DFT results

1. OH- and NH-terminated β-Si3N4(0001) (6.0 OH/nm², 6.0 NH/nm²), reaction N-H* + Hf(NMe2)4 → N-Hf(NMe2)3* + HNMe2 (Hf(NMe2)4 = tetrakis(dimethylamido)hafnium) at a full inhibitor layer of bis(dimethylamino)dimethylsilane (bound by SiMe2(NMe2)2 + H* → SiC4H12N* + C2H7N; 2.0 per nm²), less one molecule per cell,, 1.50 nm² cell: ωB97M-V//r²SCAN+rVV10 (remark: not checked against measurements; an unconfirmed saddle; other bonds change too; the slab has a lower form) transition-state energy relative to the separated reactants 0.64 eV, activation barrier relative to the adsorbed state 1.84 eV, transition-state destabilization by the inhibitor (positive if raised), inhibited minus uninhibited surface at their respective best sites 1.04 eV
2. aqueous Y-O scission with HCl as the etching species (Y(OH)F(H2O)-OY(OH)2(H2O) cluster for Y2O3), 3 further explicit waters, etchant at 1 mol/L, its parts already together, an alternative to the lowest path found, a path on which the metal first binds the new group: r²SCAN-D4/SMD//B3LYP-D4 (remark: this method missed its lab check; the metal has fewer neighbors than in many solids, so may react far more easily than its film; the metal may hold too few waters; ωB97M-V's barriers on metals are below measured ones; forms with a further bridge, which can be much lower, were left out) effective activation Gibbs energy at 25 °C (maximum rise above the lowest preceding minimum, reactants included) 48.1 kJ mol⁻¹
3. cubic Mo (No. 229), suspended (110)-oriented film, 1.12 nm in thickness,, 5 atomic layers, with 7.1 Cl atoms/nm² adsorbed in an ordered layer on the top face, 300 K, current along [001]: r2SCAN (remark: not checked against measurements; the adsorbed atoms are so close that they probably repel and overlap) Sharvin conductance per unit width 12.4 G₀/nm, ballistic conductance normalised to cross-sectional area 0.864 ×10¹⁵ S/m², ballistic conductance per unit area normalised by its bulk value 0.702, (σ/τ)/(σ/τ)_bulk at equal constant τ 0.524, G_bal/G_bal,clean along the same crystal direction 0.635
4. 4H-SiC, Si_C–Vac_C complex, 4H polytype, charge +2, on the C site with 4 Si at 1.89 Å, atom: Si with 4 Si at 2.15 to 2.20 Å, part of the defect: HSE06 ΔSCF on r²SCAN geometries (remark: such values missed their lab check; the frozen core may make Si's shifts 10 to 20% too large) Si 2p binding energy minus its site-averaged value in the defect-free lattice -2.02 eV
5. AlCl3/GaN(10-10) adsorption system with a bare substrate, coverage 1.01 per nm², intact: HSE06-D3//r²SCAN+rVV10 (remark: not checked against measurements; at best metastable, as a reacted form is lower in r2SCAN+rVV10) E_ads (vs. ½ Al2Cl6) -3.04 eV
6. single Sb atom on pristine α-Al2O3(0001), unreacted with the surface: rev-vdW-DF2 (remark: the same calculation in r2SCAN+rVV10 missed its lab check) adsorption energy relative to the isolated gas-phase atom (positive = exothermic) 1.23 eV
7. O interstitial in amorphous In-Ga-Zn-O (In:Ga:Zn = 1:3:2), charge 0, as a peroxide ion, with O bonded to Ga at 1.92 Å, Zn at 2.12 Å, and O bonded to Ga at 1.89 Å, Zn at 2.00 Å: r2SCAN (remark: a learned potential made the glass) O–O bond length 1.493 Å, ω_max of the defect (harmonic, host fixed) 871 cm⁻¹, mean QTAIM charge of those O atoms -0.71 e
8. Mo native oxide, modeled as a-MoO3 with 4.1 OH/nm², reaction C3H9OSi* + H2O → C3H10OSi + OH* at a full inhibitor layer of (dimethylamino)trimethylsilane (bound by SiMe3(NMe2) + H* → SiC3H9* + C2H7N; 2.7 per nm²), 1.46 nm² cell: optB88-vdW//r²SCAN+rVV10 (remark: r2SCAN+rVV10 missed its lab check on layers' densities and losses; a higher saddle may lie on the way; one patch of a glass that a learned potential made) activation barrier relative to the adsorbed state 0.55 eV, transition-state energy relative to the separated reactants 0.13 eV
9. otherwise H-passivated (110) surface of Si, band of the wag of SiH2 bonded to Cl and Ge (one mode per cell) at the reacting site after the step SiH2Cl2(g) → SiH2Cl* + Cl* (at two bonded surface atoms (bare Ge and bare Ge)), 1.3 nm² cell: PBEsol (remark: not checked against measurements; the product may have lower forms) absolute IR intensity A per cell (E-field perpendicular to the surface) 85 km/mol
10. germanium replacing one tantalum atom 0.6 Å below the nitrogen-terminated (10-11) face of ε-phase TaN, Ge relaxes off the site: rev-vdW-DF2 vertical position of Ge above the clean surface's outermost atoms 0.26 Å, off-site displacement of Ge 1.04 Å, distance from the germanium atom to its nearest nitrogen neighbor 1.91 Å, net Bader charge of Ge 0.51 e, largest shift in a host atom's position 0.22 Å
11. dissociative attachment process e + PI3 → I + PI2⁻ in the gas phase: B2GP-PLYP-D3(BJ)//ωB97X-D3(BJ) (remark: not checked against measurements) thermochemical onset at 0 K -0.13 eV
12. gaseous Se(OH)(OMe), name: hydroxo(methoxo)selenium: ωB97M-V//ωB97X-D3(BJ) (remark: not checked against measurements) vertical ionization energy 8.92 eV, AIE 8.45 eV, adiabatic electron affinity 0.69 eV
13. the aqueous cleavage of the Hf-O bond of Hf(OH)3-OZr(OH)3 (a cluster model of doped or mixed HfO2) by OH⁻, 3 further explicit waters, etchant at 1 mol/L, hydrolysis: ωB97M-V/SMD//B3LYP-D4 (remark: this method missed its lab check; includes the metal's uptake of water; the metal may hold too few waters; forms with a further bridge, which can be much lower, were left out) Gibbs free energy of the reactant complex relative to the separated reactants at 25 °C -110.7 kJ mol⁻¹, ΔG(separated reactants → TS) at 25 °C for Hf–O rupture -57.7 kJ mol⁻¹, Gibbs free energy of the product complex relative to the separated reactants at 25 °C -84.3 kJ mol⁻¹
14. one H2 molecule on free-standing monolayer 1H-WSe2 with one Se vacancy in the upper face, dissociated and chemisorbed: r²SCAN+rVV10 (remark: one such state, which may not be the lowest) total m_spin 0.00 Bohr magnetons
15. gaseous POF3, name: phosphoryl fluoride: ωB97X-D3(BJ) P–O separation 1.439 Å, r(P-F) (center to ligand) 1.536 Å, F-P-F bond angle 101 deg, F–P–O angle 117 deg
16. reaction Ta(Cp)* → Ta(cyclo[CCHCHCHCH])* + H* on Al-terminated Al3Ta(110): r²SCAN+rVV10//rev-vdW-DF2 (remark: the same calculation in rev-vdW-DF2 missed its lab check) Ea from the adsorbed reactant 1.92 eV
17. polar dissociation of an isolated FeOCl molecule to FeO⁺ and Cl⁻ by electron impact: PBE0-D3(BJ)//ωB97X-D3(BJ) (remark: not checked against measurements; a ground state's spin is unsure) thermochemical onset at 0 K 9.10 eV
18. AlH3(N(CH3)3)* → AlH2(N(CH3)3)* + H* on Al/Co-terminated CoAl(110): rev-vdW-DF2 (remark: it probably has a faster way to split) Al-H bond length in the transition state (breaking bond) 2.31 Å, imaginary frequency of the transition state (magnitude, rigid slab) 397 cm⁻¹, net Bader charge of the adsorbate at the transition state 0.44 e, zero-point energy contribution to the forward activation barrier -0.05 eV
19. the (22-43) twin boundary in WC-type WC: LAK + Landauer transport (remark: the same calculation in r2SCAN missed its lab check on pure metals' clean boundaries) RA 10.2 fΩ m², mean electron reflection probability 68.2 %, Landauer conductance per unit area 0.06689 ×10¹⁵ S/m²
20. reaction cyclo[CH(SiCl2)CHCHCHCH]* → cyclo[CH(SiCl)CHCHCHCH]* + Cl* on Si-terminated ZrSi2(021) (axes c < a < b): harmonic transition-state theory on optB88-vdW//rev-vdW-DF2 (remark: the same calculation in rev-vdW-DF2 missed its lab check on barriers) log10 kf(200 °C) in s⁻¹ 7.1, log10 kf(300 °C) in s⁻¹ 8.3, log10 kf(400 °C) in s⁻¹ 9.2, log₁₀(k_−1/s⁻¹), reverse step, per site with θ = 1 for each reacting adsorbate, T = 300 °C 4.1
21. parallel-stacked bilayer WS2 along the AbA BcB → AbA CaC sliding path, sites lettered from the bottom, anions in capitals: r²SCAN+rVV10 (remark: this method missed its lab check) Frenkel–Kontorova width of a shear-type domain wall 4.53 nm
22. amorphous HfO2 surface with an OH density of 6.7 nm⁻², reaction O-[C4H12NSi]* + Hf(NEtMe)4 → O-Hf(NEtMe)3* + [C4H12NSi]NEtMe (Hf(NEtMe)4 = tetrakis(ethylmethylamido)hafnium) at a full inhibitor layer of bis(dimethylamino)dimethylsilane (bound by SiMe2(NMe2)2 + H* → SiC4H12N* + C2H7N; 1.7 per nm²), less one molecule per cell,, 1.19 nm² cell, gas at 10 Pa: transition-state theory on rev-vdW-DF2//r²SCAN+rVV10 (remark: not checked against measurements; crowded by its periodic images; from a constrained structure, not a true saddle; one patch of a glass that a learned potential made; with estimated vibrations) log10 of net reaction events per site per second at 150 °C, disregarding competing reactions -9.0, log10 of net reaction events per site per second at 250 °C, disregarding competing reactions -8.6, log10 of net reaction events per site per second at 350 °C, disregarding competing reactions -8.4
23. the reaction cyclo[CH(SiCl2)CHCHCHCH]* → cyclo[CH(SiCl)CHCHCHCH]* + Cl* on Si-terminated PtSi(011) (axes b < a < c): optB88-vdW//rev-vdW-DF2 (remark: the same calculation in rev-vdW-DF2 missed its lab check) Ea from the adsorbed reactant 0.52 eV
24. oxygen vacancy near the interface of nitridation-treated SiO2 on the polar surfaces of 4H-SiC, 0.9 Å into the amorphous SiO2 from interface 1, the Si face, (0001), of 4H-SiC against nitrided SiO2, at a site bonded to 2 Si: r2SCAN (remark: one site in one model; a metastable level in HSE06; the same calculation in HSE06 missed its lab check) (+2/+1) charge transition level above the VBM of 4H-SiC 0.01 eV